crystal  case  method  remark  mean electrostatic potential at layer 5's atoms minus layer 4's (from the bottom) [mV]  electron transfer upward from layer 4 to layer 5 [×10¹² cm⁻²]
5-layer stack of MoS2 in AbA CaC AcA BaB AbA stacking  stacking listed bottom to top, anions in uppercase  r²SCAN+rVV10  not checked against measurements  -7.7  0.10
AbA BaB AbA BaB AbA-stacked 5-layer WS2  stacking listed bottom to top, anions in uppercase  r²SCAN+rVV10  not checked against measurements  -6.9  0.07